PBEsol run on Ni4Cd3Si3 in Pm, +2.4% biaxial strain in the (100) plane finished: density of states within about 0.2 eV of the Fermi energy = 0.292 states/eV per atom, average in-plane stress (σ_xx + σ_yy)/2 (tensile > 0) = 5.605 GPa
PET-OMat-S (machine-learned potential) run on Ir3AuAlB7 in Pm (remark: without LO-TO splitting) finished: highest-frequency Γ mode without LO–TO splitting = 725 cm⁻¹
PBEsol run on Mg₅ZnO₆ in P31m, no. 157, +3% (10-10) biaxial strain finished: electron band mass = 0.31 m₀
PBE run on MgMnO₂ in Cm, no. 8 (remark: not the ground state) finished: enthalpy of formation = -1.90 eV per atom
HSE06@PBE run on CdHgSe₂ in C2, no. 5 finished: theoretical E_gap = 0.83 eV
r²SCAN+rVV10 run on lanthanum oxyiodide (LaOI) in P4/nmm, no. 129 (remark: doubtful: it includes the strain energy of another functional's geometry) finished: enthalpy of formation = -3.27 eV per atom
MACE-MPA-0 (machine-learned potential) run on Ca₃TiO₅ in I4/mcm, no. 140 finished: lowest zone-center optical phonon frequency (negative if imaginary) = -156.3 cm⁻¹
r²SCAN run on InGaPAs in R3m, no. 160, +3.6% (0001) biaxial strain finished: cell length a = 4.236 Å, cell parameter along the c axis = 39.55 Å, crystallographic density D_x = 4.707 g/cm3, avg. NN distance r_NN = 2.502 Å, minimum first-shell distance around Ga = 2.449 Å, longest Ga–neighbour distance in the first coordination sphere = 2.555 Å